Calculated properties

With r2SCAN, we obtain for Mn$_{3}$AlC(1 0 0) (Pm$\bar{3}$m, #221) (MnAl termination above Mn$_{2}$C) a work function Φ of 4.19 eV.